When BaNb7O9 [P4/mmm, No. 123] is calculated with r2SCAN, the charge-current spin polarization Pj (majority spin positive) is 0.00 %, the minimum plasma frequency over all directions is 1.53 eV, the ωp (maximum over directions) is 3.43 eV, the resistivity–mean free path product is 27.1 10⁻¹⁶ Ω m², the resistivity × electron MFP, best axis is 20.3 10⁻¹⁶ Ω m² and the ρ0λ along the worst transport axis is 82.7 10⁻¹⁶ Ω m².
When Li2SrBi2 [P4/nmm, No. 129] is calculated with r2SCAN, the charge-current spin polarization Pj (majority spin positive) is 0.00 %, the minimum plasma frequency over all directions is 0.76 eV, the ωp (maximum over directions) is 5.81 eV, the resistivity–mean free path product is 25.1 10⁻¹⁶ Ω m², the resistivity × electron MFP, best axis is 17.0 10⁻¹⁶ Ω m² and the ρ0λ along the worst transport axis is 460.9 10⁻¹⁶ Ω m².
When FeB-type TiSi [Pnma] is calculated with r2SCAN, the charge-current spin polarization Pj (majority spin positive) is 0.00 %, the minimum plasma frequency over all directions is 2.43 eV, the ωp (maximum over directions) is 2.51 eV, the resistivity–mean free path product is 31.5 10⁻¹⁶ Ω m², the resistivity × electron MFP, best axis is 29.9 10⁻¹⁶ Ω m² and the ρ0λ along the worst transport axis is 32.4 10⁻¹⁶ Ω m².
When Sr4LaTi5O15 [C2/m, No. 12] is calculated with r2SCAN+rVV10, the charge-current spin polarization Pj (majority spin positive) is 0.00 %, the r.m.s. velocity on the Fermi surface is 3.33 10⁵ m/s, the minimum plasma frequency over all directions is 2.22 eV, the resistivity–mean free path product is 33.4 10⁻¹⁶ Ω m², the resistivity × electron MFP, best axis is 32.8 10⁻¹⁶ Ω m² and the ρ0λ along the worst transport axis is 34.3 10⁻¹⁶ Ω m².
We ran r2SCAN on Hf3C2N [P-3m1, No. 164] and found that its charge-current spin polarization Pj (majority spin positive) is 0.00 %, its minimum plasma frequency over all directions is 4.29 eV, its ωp (maximum over directions) is 6.01 eV, its resistivity–mean free path product is 16.2 10⁻¹⁶ Ω m², its resistivity × electron MFP, best axis is 13.5 10⁻¹⁶ Ω m² and its ρ0λ along the worst transport axis is 26.5 10⁻¹⁶ Ω m².
We ran r2SCAN on Ca2Pd3Au [R-3m, No. 166] and found that its charge-current spin polarization Pj (majority spin positive) is 0.00 %, its minimum plasma frequency over all directions is 3.90 eV, its ωp (maximum over directions) is 4.89 eV, its resistivity–mean free path product is 17.2 10⁻¹⁶ Ω m², its resistivity × electron MFP, best axis is 13.7 10⁻¹⁶ Ω m² and its ρ0λ along the worst transport axis is 19.7 10⁻¹⁶ Ω m².
We ran r2SCAN on Ti3NiZn2 [P4mm] and found that its charge-current spin polarization Pj (majority spin positive) is 0.00 %, its minimum plasma frequency over all directions is 1.08 eV, its ωp (maximum over directions) is 2.67 eV, its resistivity–mean free path product is 23.5 10⁻¹⁶ Ω m², its resistivity × electron MFP, best axis is 17.3 10⁻¹⁶ Ω m² and its ρ0λ along the worst transport axis is 80.4 10⁻¹⁶ Ω m².
When B2 ZrPt is calculated with r2SCAN, the charge-current spin polarization Pj (majority spin positive) is 0.00 %, the minimum plasma frequency over all directions is 6.93 eV, the ωp (maximum over directions) is 6.93 eV, the resistivity–mean free path product is 6.4 10⁻¹⁶ Ω m², the resistivity × electron MFP, best axis is 6.4 10⁻¹⁶ Ω m² and the ρ0λ along the worst transport axis is 6.4 10⁻¹⁶ Ω m².
We ran r2SCAN on permingeatite (Cu3SbSe4) and found that its charge-current spin polarization Pj (majority spin positive) is 0.00 %, its minimum plasma frequency over all directions is 1.48 eV, its ωp (maximum over directions) is 1.90 eV, its resistivity–mean free path product is 54.8 10⁻¹⁶ Ω m², its resistivity × electron MFP, best axis is 48.6 10⁻¹⁶ Ω m² and its ρ0λ along the worst transport axis is 73.4 10⁻¹⁶ Ω m².
When LiCuGe [P-6m2, No. 187] is calculated with r2SCAN, the charge-current spin polarization Pj (majority spin positive) is 0.00 %, the minimum plasma frequency over all directions is 6.32 eV, the ωp (maximum over directions) is 7.74 eV, the resistivity–mean free path product is 10.8 10⁻¹⁶ Ω m², the resistivity × electron MFP, best axis is 8.9 10⁻¹⁶ Ω m² and the ρ0λ along the worst transport axis is 12.2 10⁻¹⁶ Ω m².
When CaCu4In [F-43m, No. 216] is calculated with r2SCAN, the charge-current spin polarization Pj (majority spin positive) is 0.00 %, the minimum plasma frequency over all directions is 5.19 eV, the ωp (maximum over directions) is 5.19 eV, the resistivity–mean free path product is 11.8 10⁻¹⁶ Ω m², the resistivity × electron MFP, best axis is 11.8 10⁻¹⁶ Ω m² and the ρ0λ along the worst transport axis is 11.8 10⁻¹⁶ Ω m².
We ran r2SCAN on Rh4SnSb [Pmn21, No. 31] and found that its charge-current spin polarization Pj (majority spin positive) is 0.00 %, its minimum plasma frequency over all directions is 2.42 eV, its ωp (maximum over directions) is 2.95 eV, its resistivity–mean free path product is 18.9 10⁻¹⁶ Ω m², its resistivity × electron MFP, best axis is 15.0 10⁻¹⁶ Ω m² and its ρ0λ along the worst transport axis is 22.2 10⁻¹⁶ Ω m².